First-principles data

crystal & space group & system & functional & result \\
\hline
Zr₂TiN₃ & P-3m1 & biaxially strained by -0.5% in the (0001) plane & MACE-MPA-0 (machine-learned potential) & energy relative to the unstrained cell 0.757 meV/atom; mean in-plane stress, positive in tension -2.136 GPa \\
Hg₂Zn₂S₃Te & P3m1 & shear strain of +2.25% between the [1-100] and [0001] directions & DFT-PBE & energy relative to the unstrained cell 0.530 meV/atom; shear stress 0.309 GPa \\
SnSiO₄ & P2 & biaxially strained by -1.6% in the (100) plane & rigid-ion Morse (force field) & energy relative to the unstrained cell 1.197 meV/atom; mean in-plane stress, positive in tension -0.794 GPa \\
AsGaSe₂Te & - & isolated sheet, biaxial in-plane strain ε = +4.5% & DFT-PBEsol & energy relative to the unstrained cell 28.07 meV/atom; mean in-plane stress, positive in tension 3.843 N/m \\
2H-AlP & - & +3% [11-20] uniaxial strain & DFT-PBE & energy relative to the unstrained cell 6.876 meV/atom; uniaxial stress, positive in tension 3.520 GPa \\
Ti₃NbCo₈ & R3m & +3% equibiaxial strain in (11-20), other strain components zero & MACE-MPA-0 (machine-learned potential) & energy relative to the unstrained cell 28.37 meV/atom; mean in-plane stress, positive in tension 11.22 GPa \\
MgZnO₂ & P3m1 & biaxially strained by +1% in the (0001) plane & PET-OMat-S (machine-learned potential) & energy relative to the unstrained cell 1.433 meV/atom; mean in-plane stress, positive in tension 1.860 GPa \\
ZrSi₂O₆ & C222 & biaxially strained by +2.4% in the (001) plane & SevenNet-0+D3(BJ) (machine-learned potential) & energy relative to the unstrained cell 5.741 meV/atom; mean in-plane stress, positive in tension 2.261 GPa \\
NaHF₂ & R-3m & -3.6% [0001] uniaxial strain, lateral dimensions fixed & DFT-r2SCAN & energy relative to the unstrained cell 6.086 meV/atom; uniaxial stress, positive in tension -4.397 GPa \\
thenardite (Na₂SO₄) & - & +1% [100] uniaxial strain & DFT (LDA) & energy relative to the unstrained cell 0.242 meV/atom; uniaxial stress, positive in tension 0.793 GPa \\
NiPtAg₂Cu₄ & P4/mmm & biaxially strained by +2.4% in the (001) plane & PET-OMAD-S (machine-learned potential) & energy relative to the unstrained cell 4.890 meV/atom; mean in-plane stress, positive in tension 2.739 GPa \\
Ni₃Cu₃Sn₂ & Pmm2 & +1.2% [001] uniaxial strain & SevenNet-0 (machine-learned potential) & energy relative to the unstrained cell 0.452 meV/atom; uniaxial stress, positive in tension 0.884 GPa \\
Ru₃AuAlB₇ & Pm & biaxially strained by +2% in the (001) plane & PET-MAD-S 1.6 (machine-learned potential) & energy relative to the unstrained cell 7.004 meV/atom; mean in-plane stress, positive in tension 5.136 GPa \\
TiSiO₄ & C2 & +1.5% equibiaxial strain in (100), other strain components zero & MACE-MPA-0 (machine-learned potential) & energy relative to the unstrained cell 2.765 meV/atom; mean in-plane stress, positive in tension 0.316 GPa \\
Mg3CdTe4 & P-43m & +1.12% shear strain between [001] and [110] & DFT-PBE & energy relative to the unstrained cell 0.237 meV/atom; shear stress 0.197 GPa \\
Sr₄HgCdGe₂ & R-3m & -3% equibiaxial strain in (11-20), other strain components zero & DFT-PBEsol & energy relative to the unstrained cell 16.51 meV/atom; mean in-plane stress, positive in tension -3.230 GPa \\